DFT results

| crystal | symmetry | case | method | remark | result |
|---|---|---|---|---|---|
| TaNbN2 | Pmmn | - | WC | - | density of electronic states g(E) within roughly 0.2 eV on either side of the Fermi level 0.424 states/eV per atom |
| ZrPt3Si3Ge | No. 6 | 8 GPa | DFT (PBE) | - | density of electronic states g(E) within roughly 0.2 eV on either side of the Fermi level 0.399 states/eV per atom |
| BaFe2PbO6 (barium iron lead oxide) | No. 123 | - | MS2 | - | density of electronic states g(E) within roughly 0.2 eV on either side of the Fermi level 0.204 states/eV per atom; electron spin polarization in an energy window around EF -15.92 %; largest local magnetic moment (spin contribution) 3.121 Bohr magnetons |
| Bi2RuFeO6 (bismuth ruthenium iron oxide) | No. 146 | (0001) biaxial strain, ε∥ = +1%, ε⊥ = 0 | DFT (PBEsol) | - | density of electronic states g(E) within roughly 0.2 eV on either side of the Fermi level 0.689 states/eV per atom; electron spin polarization in an energy window around EF 22.13 %; largest local magnetic moment (spin contribution) 3.624 Bohr magnetons; total energy per atom referenced to zero strain 2.658 meV atom⁻¹; average in-plane stress (σxx + σyy)/2 (tensile > 0) 3.886 GPa |
| Ti2TaVSi4 (titanium tantalum vanadium silicide) | No. 47 | uniaxially strained by +2.4% along [100], zero transverse strain | DFT (PBEsol) | - | density of electronic states g(E) within roughly 0.2 eV on either side of the Fermi level 0.610 states/eV per atom; total energy per atom referenced to zero strain 6.322 meV atom⁻¹; uniaxial stress σ (positive in tension) 5.984 GPa |
| TaVSe5 (tantalum vanadium selenide) | No. 107 | - | r2SCAN meta-GGA | - | density of electronic states g(E) within roughly 0.2 eV on either side of the Fermi level 0.634 states/eV per atom |
| niobium indium carbide MAX phase | - | -0.75% (11-20) biaxial strain | r2SCAN meta-GGA | - | density of electronic states g(E) within roughly 0.2 eV on either side of the Fermi level 0.431 states/eV per atom; total energy per atom referenced to zero strain 2.144 meV atom⁻¹; average in-plane stress (σxx + σyy)/2 (tensile > 0) -2.692 GPa |
| Au2Ga2SbBi3 | Pm | - | optB88-vdW | doubtful | density of electronic states g(E) within roughly 0.2 eV on either side of the Fermi level 0.434 states/eV per atom |
| CsGaO2 (cesium gallium oxide) | No. 123 | - | rev-vdW-DF2 | - | density of electronic states g(E) within roughly 0.2 eV on either side of the Fermi level 0.217 states/eV per atom; ⟨vF⟩ 3.039 10⁵ m/s |
| WMo2 | C2/m | +3.6% shear strain between [010] and [001] | rev-vdW-DF2 | - | density of electronic states g(E) within roughly 0.2 eV on either side of the Fermi level 0.567 states/eV per atom |
| GeVCSn | Pmm2 | - | DFT (PBE) | - | density of electronic states g(E) within roughly 0.2 eV on either side of the Fermi level 0.639 states/eV per atom; ⟨vF⟩ 3.672 10⁵ m/s |
| Co3NiSi4 (cobalt nickel silicide) | No. 146 | -3% (0001) biaxial strain | DFT (PBE) | - | density of electronic states g(E) within roughly 0.2 eV on either side of the Fermi level 0.413 states/eV per atom; average in-plane stress (σxx + σyy)/2 (tensile > 0) -13.13 GPa |
| Cu3PAs | No. 187 | - | optB88-vdW | - | density of electronic states g(E) within roughly 0.2 eV on either side of the Fermi level 0.796 states/eV per atom |
| HgIn | R-3m | +2.4% biaxial strain in the (0001) plane | LDA (VWN) | - | density of electronic states g(E) within roughly 0.2 eV on either side of the Fermi level 0.456 states/eV per atom; ⟨vF⟩ 12.26 10⁵ m/s |
| rutile niobium dioxide | - | - | DFT (PBE) | - | density of electronic states g(E) within roughly 0.2 eV on either side of the Fermi level 0.495 states/eV per atom |
| Sc3RuIr2P3 (scandium ruthenium iridium phosphide) | No. 38 | - | r2SCAN meta-GGA | - | density of electronic states g(E) within roughly 0.2 eV on either side of the Fermi level 0.457 states/eV per atom |
| C15 ScAl2 | Fd-3m | - | RPBE | - | density of electronic states g(E) within roughly 0.2 eV on either side of the Fermi level 0.607 states/eV per atom |
| Ta2VC3 (tantalum vanadium carbide) | No. 139 | (001) biaxial strain, ε∥ = +1.5%, ε⊥ = 0 | DFT (PBE) | - | density of electronic states g(E) within roughly 0.2 eV on either side of the Fermi level 0.429 states/eV per atom; total energy per atom referenced to zero strain 11.96 meV atom⁻¹; average in-plane stress (σxx + σyy)/2 (tensile > 0) 11.43 GPa |
| RuCoNi2 | R3m | - | DFT (PBE) | - | density of electronic states g(E) within roughly 0.2 eV on either side of the Fermi level 1.297 states/eV per atom; electron spin polarization in an energy window around EF -20.85 %; largest local magnetic moment (spin contribution) 1.708 Bohr magnetons |
| PbMgS2 (lead magnesium sulfide) | No. 187 | - | vdW-DF-C09 | doubtful | density of electronic states g(E) within roughly 0.2 eV on either side of the Fermi level 0.211 states/eV per atom |
| Pb2SeTe | No. 166 | constrained to the Hg2SeTe lattice | DFT-LDA | doubtful | density of electronic states g(E) within roughly 0.2 eV on either side of the Fermi level 0.007 states/eV per atom |
| rock-salt yttrium arsenide | - | - | WC | - | density of electronic states g(E) within roughly 0.2 eV on either side of the Fermi level 0.117 states/eV per atom |
| MoWO4 (molybdenum tungsten oxide) | No. 65 | - | DFT (PBE) | - | density of electronic states g(E) within roughly 0.2 eV on either side of the Fermi level 0.325 states/eV per atom |
| AlCu intermetallic | No. 187 | - | DFT-LDA | - | density of electronic states g(E) within roughly 0.2 eV on either side of the Fermi level 0.235 states/eV per atom |